| crystal | space group | theory | computed bandgap [eV] |
|---|---|---|---|
| AlS | P-3m1 | DFT (r2SCAN) | 2.0 |
| RbK₃Ta₄O₁₂ | P4/mmm | hybrid DFT (HSE06) | 3.6 |
| Y₅GeS₄ | I4/m | DFT (PBEsol) | 0.0 |
| Co3Ga3O8 | P4332 | hybrid DFT (HSE06) | 4.0 |
| TlBaAg₂Cu₂Se₄ | Cmm2 | DFT (r2SCAN) | 0.0 |
| Hf3Co2Cu2Sb4 | P-4m2 | hybrid DFT (HSE06) | 0.4 |
| Li₃Zr₂TiRh₃Sn₂Ge | P4/nmm | r2SCAN+rVV10 | 0.0 |
| AlTeBr | Pnnm | hybrid DFT (HSE06) | 3.7 |